Computed values

crystal, case, method, remark, d(B–Si) at the TS (bond formed) [Å], d(H–Si) at the TS (bond formed) [Å], transition-state interatomic distance of the B–H bond broken in the reaction [Å], lower limit of the transition-state imaginary frequency [cm-1]
otherwise chlorine-terminated Si(001) 2x1 surface, "reaction BH3(g) → BH2* + H* (dissociative adsorption) at the two atoms of one dimer (bare Si and bare Si), 2.36 nm² simulation cell", r²SCAN+rVV10, the saddle covers only a later part of the step, 1.98, 1.52, 1.87, 286
bare Si(001)-2×1 surface with one Sb atom buried just below the reaction site, "reaction BH3(g) → BH2* + H* (dissociative adsorption) at the two atoms of one dimer (bare Si and bare Si), 2.36 nm² simulation cell", r²SCAN+rVV10, -, 1.96, 1.52, 1.97, 250